With r²SCAN+rVV10, we obtain for the reaction Si-N-H* + Si2Cl6 → Si-N-Si(SiCl3)Cl2* + HCl (next cycle's ligand exchange; following N-H* + SiCl4 → N-SiCl3* + HCl and then N-SiCl3* + NH3 → N-SiCl2(NH2)* + HCl and then N-SiCl2(NH2)* + NH3 → N-SiCl(NH2)2* + HCl and then N-SiCl(NH2)2* + NH3 → N-Si(NH2)3* + HCl; the grafted Si is bonded to one NH of the surface; SiCl3 = trichlorosilyl) on β-Si3N4(0001) with 6.0 NH2 and 6.0 NH per nm² (1.50 nm² cell) a zero-point correction to the activation barrier (from the adsorbed state) of -0.17 eV, a zero-point correction to the transition-state energy (relative to the separated reactants) of -0.12 eV, a zero-point correction to the adsorption energy before reaction of 0.05 eV and a zero-point correction to the reaction energy (from the separated reactants to the separated products) of -0.13 eV. With r²SCAN+rVV10, we obtain for the etch step (*NH)3SiF + HF(g) + NH3(g) → (*NH)2SiF2 + *NH2 + NH3(g) (HF breaking the Si-N back bond, with NH3 as the proton's relay; NH in place of three of the site's O neighbours) on hydroxylated (101) surface of α-cristobalite SiO₂ with 4.9 single silanol groups nm⁻² (1.63 nm² cell) (remark: the saddle covers only a later part of the step; the saddle covers only part of the step) a zero-point correction to the activation barrier (from the adsorbed state) of -0.03 eV and a zero-point correction to the transition-state energy (relative to the separated reactants) of 0.19 eV.